DFT results

amorphous multicomponent oxide with In, Ga and Zn cations in a mole ratio of 3:2:1, In atom (bonded to 6 O; 3.85 Å from the defect) at an O vacancy holding two H (charge 0; as two H on metals; the missing O was bonded to 1 In, 1 Ga and 1 Zn; nearest metals Ga at 1.8 Å, Zn at 1.9 Å, In at 2.2 Å, Ga at 3.2 Å and Ga at 3.5 Å); HSE06 on r²SCAN geometries (remark: such values missed their lab check, which had only other elements; a learned potential made the glass); ¹¹⁵In NMR quadrupolar coupling parameter C_Q: 168 MHz
rutile GeO2 (P42/mnm), Si on Ge's site next to a vacancy of O, charge 0, C2v symmetry, local vibrational mode: the 2nd highest of 2, in a phonon gap; PBEsol at r²SCAN's lattice (remark: its lab check passed, but had no case like this; may lie within the host's longitudinal optical band); harmonic vibrational wavenumber: 465 1/cm
the reaction Rh(C2H4)2(acac)* → Rh(C2H4)(acac)* + C2H4* on Rh(111) precovered with 1.3 acac per nm², 1.57 nm² cell, acac: acetylacetonate; optB88-vdW//rev-vdW-DF2 (remark: the same calculation in rev-vdW-DF2 missed its lab check on clean surfaces' barriers; DFT didn't follow the whole path); activation energy (E$_a$) relative to the adsorbed reactant state: 0.61 eV; E$_{TS}$ relative to the gas-phase reactant: -1.80 eV
molybdenum at a Σ3 (112)[1$\bar{1}$0] symmetrical tilt grain boundary in face-centered cubic iridium, replacing Ir, 5.52 solute atoms per nm²; LAK + Landauer transport (remark: the same calculation in r2SCAN missed its lab check on pure metals' clean boundaries; the solute hardly binds there; the solute's site lies off the boundary plane; may not be converged); ΔRA relative to the clean boundary: 0.233 fΩ m²; ASR (area-specific resistance): 0.836 fΩ m²; mean electron reflection probability: 62.2 %; G/A (Landauer): 0.7438 ×10¹⁵ S/m²